| compound | system | functional | remark | polar cation–anion off-centring along the film normal in cation layer 2 [Å] | polar cation–anion off-centring along the film normal in cation layer 3 [Å] | polar cation–anion off-centring along the film normal in cation layer 4 [Å] | polar cation–anion off-centring along the film normal in cation layer 5 [Å] | polar cation–anion off-centring along the film normal in cation layer 6 [Å] | polar cation–anion off-centring along the film normal in cation layer 7 [Å] |
|---|---|---|---|---|---|---|---|---|---|
| short-circuited TiN(111)/Hf0.5Zr0.5O2(001)/TiN(111) capacitor with a polar Pca2_1 film and Ti-terminated electrodes | 8 cation planes thick, ordered alloy, rock-salt TiN strained to fit the film, abrupt single-domain model, polarization counted from cubic fluorite, polarized from bottom to top, with one O vacancy between cation planes 3 and 4 from the bottom, on a site that is fourfold in the bulk, one per 79 Å², neutral cell, planes counted from the interface that the polarization points away from | r²SCAN+rVV10 | not checked against measurements; the film became distorted at an interface | 0.25 | 0.26 | 0.26 | 0.26 | 0.26 | 0.18 |